Calculated properties

- ordered Sn₀.₁Ge₀.₄Si₀.₅(321) surface (space group I4̄, tetragonal): r2SCAN (remark: may be polar) surface energy 1.30 J/m2
- ZnBeTeSe(011̄8) surface (space group R3m, rhombohedral): r2SCAN+rVV10 surface energy 0.58 J/m2
- Zr₃NbMoMnGe₃(103) surface (space group Pmn2₁, orthorhombic): r2SCAN surface energy 1.90 J/m2
- BaGeAs2 (space group I-42d), (100) surface: r2SCAN surface energy 0.60 J/m2
- ordered Ga₀.₇₅Al₁.₂₅O₃(101̄1) surface (space group R3c, rhombohedral): r2SCAN surface energy 1.78 J/m2
- Y₃PON₄(111) surface (space group I4/mcm, tetragonal): r2SCAN surface energy 1.64 J/m2
- C38-type MnAlGe(100) surface: r2SCAN surface energy 1.30 J/m2
- Co2B (space group I4/mcm), (111) surface: r2SCAN surface energy 2.87 J/m2